Simulation summary

PBEsol gives LaZrTaO6 (P42nm, tetragonal) a softest optical mode frequency at q = 0 (negative if unstable) of -42.39 cm⁻¹, a mean clamped-ion dielectric constant of 5.074, an isotropically averaged refractive index n(λ → ∞) of 2.252 and a birefringence (ne − no) of 0.061.
r²SCAN predicts that LiFeSn2O6 (R3) (remark: not the ground state) has a softest optical mode frequency at q = 0 (negative if unstable) of 148.3 cm⁻¹.
PBEsol gives Hf4ZnGa (I422, tetragonal) a softest optical mode frequency at q = 0 (negative if unstable) of 84.87 cm⁻¹, a 300 K lattice-scattering resistivity in the basal plane of 87.23 micro-ohm cm, a phonon-induced electrical resistivity in the c direction at 300 K of 21.79 micro-ohm cm, an electron-phonon coupling constant λ of 0.393 and an electronic MFP λe (T = 300 K) of 3.871 nm.
PBEsol predicts that Sr4AuGa (P4/mmm, tetragonal) has a softest optical mode frequency at q = 0 (negative if unstable) of 27.79 cm⁻¹, a 300 K lattice-scattering resistivity in the basal plane of 34.49 micro-ohm cm, a phonon-induced electrical resistivity in the c direction at 300 K of 36.11 micro-ohm cm, an electron-phonon coupling constant λ of 0.341 and an electronic MFP λe (T = 300 K) of 6.775 nm.
PBEsol predicts that Hf2GaSb3 (P-4m2, tetragonal) (under 3 GPa) has a softest optical mode frequency at q = 0 (negative if unstable) of 82.11 cm⁻¹.
r²SCAN gives RbHgScF6 (P312, trigonal) (under uniaxial strain of +2.4% in the [11-20] direction, other dimensions fixed) a softest optical mode frequency at q = 0 (negative if unstable) of 50.71 cm⁻¹, a mean clamped-ion dielectric constant of 2.127 and an isotropically averaged refractive index n(λ → ∞) of 1.458.
MACE-MPA-0 (machine-learned potential) predicts that CaNb2O6 (C2/m, monoclinic) has a softest optical mode frequency at q = 0 (negative if unstable) of 123.8 cm⁻¹.
MACE-MPA-0 (machine-learned potential) predicts that W2NbC2Si (Amm2, orthorhombic) has a softest optical mode frequency at q = 0 (negative if unstable) of 63.26 cm⁻¹.